## MgZn2O3 in Cmc2_1, no. 36
MACE-MPA-0 (machine-learned potential) results
enthalpy of formation: -1.97 eV/atom